DFT results

When BaS3Zr (Cc, #9) is calculated with r²SCAN+rVV10, the electron mass (at 13° from the normal to the ab plane) is 0.24 m_e, the electron mass (along b) is 0.34 m_e and the electron mass (at 13° from a) is 0.61 m_e.
We ran r²SCAN on O4Pa2Se (R-3m, #166) and found that its electron mass (in the ab plane) is 9.0 m_e and its electron mass (along c) is 2.7 m_e.
When CaV(PO4)2 (C2/m) is calculated with r²SCAN+U, the electron mass (along a) is 5.1 m_e, the electron mass (along b) is 7.7 m_e and the electron mass (normal to the ab plane) is 50 m_e.
We ran r²SCAN on Al6B3H4Mg3NaO31Si6 (R3m, #160) and found that its electron mass (in the ab plane) is 0.52 m_e and its electron mass (along c) is 0.54 m_e.
We ran r²SCAN+U+rVV10 on Br6NaScV (P-31c, #163) and found that its electron mass (in the ab plane) is 6.5 m_e and its electron mass (along c) is 43 m_e.
We ran r²SCAN+rVV10 on CeHgRbSe3 (Cmcm, #63) and found that its electron mass (along a) is 0.23 m_e, its electron mass (along c) is 0.27 m_e and its electron mass (along b) is 0.42 m_e.
We ran r²SCAN on AtK2O6Rb3 (C2/m, #12) and found that its electron mass (at 9° from the normal to the ab plane) is 0.68 m_e, its electron mass (at 9° from a) is 0.78 m_e and its electron mass (along b) is 0.83 m_e.
We ran r²SCAN+U+rVV10 on Cl6CuMoRb (C2, #5) and found that its electron mass (along b) is 12 m_e and its electron mass (at 8° from [101]) is 19 m_e.
We ran r²SCAN+rVV10 on rhombohedral BS and found that its electron mass (in the ab plane) is 0.35 m_e and its electron mass (along c) is 1.1 m_e.
When P5Pr (P2_1/m, #11) is calculated with r²SCAN, the electron mass (at 32° from the normal to the bc plane) is 0.34 m_e, the electron mass (at 32° from c) is 0.49 m_e and the electron mass (along b) is 0.95 m_e.
We ran r²SCAN on AgAlMo2O8 (C2/c) and found that its electron mass (along b) is 2.7 m_e, its electron mass (at 25° from the normal to the bc plane) is 2.8 m_e and its electron mass (at 10° from [10−1]) is 9.5 m_e.
We ran r²SCAN+rVV10 on CdCl2Cs2F2 (I4/mmm, #139) and found that its electron mass (in the ab plane) is 0.60 m_e and its electron mass (along c) is 0.36 m_e.
We ran r²SCAN on InO24P6Sb3 (Pc, #7) and found that its electron mass (along b) is 0.67 m_e, its electron mass (at 16° from a) is 0.73 m_e and its electron mass (at 16° from the normal to the ab plane) is 0.88 m_e.
When Cu2RbTaTe4 (Ama2, #40) is calculated with r²SCAN+rVV10, the electron mass (along c) is 1.3 m_e, the electron mass (along a) is 2.0 m_e and the electron mass (along b) is 4.6 m_e.
We ran r²SCAN+U on AlO6Sr2W (I4/mmm, #139) and found that its electron mass (in the ab plane) is 1.4 m_e and its electron mass (along c) is 0.78 m_e.
We ran r²SCAN on Ba2Cu3O6 (P2/m, #10) and found that its electron mass (at 7° from c) is 1.0 m_e, its electron mass (at 7° from the normal to the bc plane) is 4.2 m_e and its electron mass (along b) is 6.3 m_e.
When Bi3K3S8U (R-3m, #166) is calculated with r²SCAN+rVV10, the electron mass (in the ab plane) is 6.4 m_e and the electron mass (along c) is 22 m_e.
When AgCrF6 (P-1, #2) is calculated with r²SCAN+U+rVV10, the electron mass (at 12° from [10−1]) is 2.9 m_e, the electron mass (at 19° from [111]) is 7.2 m_e and the electron mass (at 7° from [1−11]) is 20 m_e.
When Li7NbO6 (R3) is calculated with r²SCAN, the electron mass (in the ab plane) is 3.6 m_e and the electron mass (along c) is 10 m_e.
When Ag3F6Na3O6W2 (R-3, #148) is calculated with r²SCAN, the electron mass (in the ab plane) is 1.7 m_e and the electron mass (along c) is 15 m_e.
We ran r²SCAN+rVV10 on Cl5PuRb (C2/c, #15) and found that its electron mass (along c) is 8.0 m_e.
We ran r²SCAN+U on MnO8Sr4Ta (Cmmm, #65) and found that its electron mass (along a) is 1.1 m_e, its electron mass (along c) is 1.1 m_e and its electron mass (along b) is 8.2 m_e.
We ran r²SCAN+U on La2CoSnO6 (C2/m) and found that its electron mass (at 14° from a) is 30 m_e.
We ran r²SCAN on Ba2N2Zn (I4/mmm, #139) and found that its electron mass (in the ab plane) is 1.2 m_e and its electron mass (along c) is 0.38 m_e.